First-principles data

| Compound | Space group | Theory | Remark | Result |
|---|---|---|---|---|
| Sc11Ir4 | Fm-3m | DFT-r2SCAN | - | heat of formation -0.75 eV per atom |
| R-3m KPrO2(10-14) on I-42d CuGaS2(110) | - | r2SCAN+rVV10 with HSE06 band edges | 4f levels left out | valence-band edge of KPrO2 above that of CuGaS2 -0.765 eV; conduction-band edge of KPrO2 above that of CuGaS2 2.08 eV |
| C5 Hf1 Zr5 | C2/m, monoclinic | DFT-r2SCAN | - | bulk modulus B0 203 GPa |
| interface of Si0.75Ge0.25 with Si0.875Sn0.125, pseudomorphic on Ge(001) | - | HSE06 + SOC | - | valence-band edge of Si0.75Ge0.25 above that of Si0.875Sn0.125 0.0340 eV; theoretical Eg(Si0.75Ge0.25) 0.539 eV; theoretical Eg(Si0.875Sn0.125) 0.663 eV |
| YSi–InGaP2 (001) interface | - | r2SCAN with HSE06 band edges | this method failed a lab check: a barrier's change between two contacts on one III–V crystal; this method failed a lab check: a barrier's change between two nitrides or other such compounds on Si or Ge | ΦBn 0.570 eV; ΦBp 1.16 eV |
| hexagonal YB2 (10-11)/orthorhombic TiSi (210) interface | - | r2SCAN+rVV10 | - | work of separation 2.30 J m-2; minimum interfacial distance 2.06 Å; work function of YB2 minus that of TiSi -1.16 eV |
| I4/mmm Ba2ZnN2(001) on Pnma SrHfO3(010) | - | r2SCAN+rVV10 | - | work of separation 2.90 J m-2; minimum interfacial distance 2.18 Å; interface dipole -2.88 eV |
| rock salt-structured NaCl (001)–Sn (100) interface | - | r2SCAN+rVV10 | - | interfacial separation 3.66 Å |
| B2 HoMg (110) on monoclinic Cu2GeS3 (010) | - | r2SCAN+rVV10 with HSE06 band edges | this method failed a lab check: a barrier's change between two metals on one substrate; 4f levels left out | ΦBn 0.250 eV; ΦBp 0.980 eV |
| paraelectric BaAl2O4 (0001)/hexagonal AlN (10-10) interface | - | r2SCAN+rVV10 | - | work of separation 2.81 J m-2; minimum interfacial distance 1.79 Å; interface dipole -0.606 eV |
| I4/mmm In(101) on Fm-3m Ac(111), fit 3 | - | r2SCAN+rVV10 | - | work of separation 1.74 J m-2; minimum interfacial distance 3.31 Å; work function of In minus that of Ac 0.903 eV |
| A15 Cr3Si (100)/tetragonal Ti4O5 (001) interface | - | r2SCAN+rVV10 | - | work of separation 3.37 J m-2; minimum interfacial distance 1.96 Å; work function of Cr3Si minus that of Ti4O5 2.11 eV |
| monoclinic SrNb2O6 (101)/TiO2 (101) (P4_2/mnm) heterointerface | - | r2SCAN+rVV10 with HSE06 band edges | - | valence-band edge of SrNb2O6 above that of TiO2 -1.10 eV; conduction-band edge of SrNb2O6 above that of TiO2 0.0356 eV |
| interface of Zn0.375Cd0.625Se with Zn0.5625Cd0.1875Mg0.25Se, pseudomorphic on InP(001) | - | HSE06 + SOC | - | conduction-band edge of Zn0.5625Cd0.1875Mg0.25Se above that of Zn0.375Cd0.625Se 0.450 eV; valence-band edge of Zn0.375Cd0.625Se above that of Zn0.5625Cd0.1875Mg0.25Se 0.181 eV; theoretical Eg(Zn0.375Cd0.625Se) 1.62 eV; theoretical Eg(Zn0.5625Cd0.1875Mg0.25Se) 2.25 eV |
| bilayer FePS3 | - | r2SCAN+rVV10 | this method failed a lab check: work of separation | work of separation 0.269 J m-2 |
| P21/c Ag2SiS3(10-1) on P63/mmc WSe2(0001) | - | r2SCAN+rVV10 with HSE06 band edges | - | valence-band edge of Ag2SiS3 above that of WSe2 -1.04 eV; conduction-band edge of Ag2SiS3 above that of WSe2 0.0549 eV |
| chalcopyrite AgInTe2 (001)/monoclinic Ag2SiS3 (001) heterointerface | - | r2SCAN+rVV10 with HSE06 band edges | - | valence-band edge of AgInTe2 above that of Ag2SiS3 0.735 eV; conduction-band edge of AgInTe2 above that of Ag2SiS3 -0.975 eV |
| double perovskite Ba2YSbO6 | Fm-3m | DFT-HSE06 | - | theoretical electronic band gap 5.73 eV |
| tetragonal TaO2 (100) on orthorhombic CaTiO3 (001) | - | r2SCAN+rVV10 with HSE06 band edges | this method failed a lab check: a barrier's change between two metals on one substrate | ΦBn 0.235 eV; ΦBp 3.69 eV |
| cubic ScB12 (100)/fcc Cu (100) interface, fit 3 | - | r2SCAN+rVV10 | - | work of separation 2.81 J m-2; minimum interfacial distance 2.00 Å; work function of ScB12 minus that of Cu 0.424 eV |
| K–SiGe (110) interface | - | r2SCAN with HSE06 band edges | this method failed a lab check: a barrier's change between two contacts on one III–V crystal; this method failed a lab check: a barrier's change between two nitrides or other such compounds on Si or Ge | ΦBn 0.793 eV; ΦBp 0.241 eV |
| Pa-3 RuSe2(100) on Pm-3m BaZrO3(100) | - | r2SCAN+rVV10 with HSE06 band edges | - | valence-band edge of RuSe2 above that of BaZrO3 0.273 eV; conduction-band edge of RuSe2 above that of BaZrO3 -3.18 eV |
| vertical In2Se3-tet/ZrS3 heterostructure of monolayers | - | r2SCAN+rVV10 with HSE06 band edges | - | conduction-band edge of In2Se3-tet above that of ZrS3 0.607 eV |
| tetragonal Sn (100)/orthorhombic PdSi (101) interface, fit 4 | - | r2SCAN+rVV10 | - | work of separation 1.54 J m-2; minimum interfacial distance 2.73 Å; work function of Sn minus that of PdSi -0.777 eV |